Calculated properties

At the r²SCAN+rVV10 level, monoclinic Sn₂Ge₂SSe₃ (Pm) ((001) plane strained biaxially by -1%) shows a strain energy per atom of 1.500 meV per atom and an avg. in-plane stress (+ = tension) of -0.879 GPa. According to rigid-ion Morse (force field), orthorhombic SnGe₂SiO₈ (Cmm2) ((001) plane strained biaxially by +1%) has a strain energy per atom of 2.890 meV per atom and an avg. in-plane stress (+ = tension) of 4.651 GPa.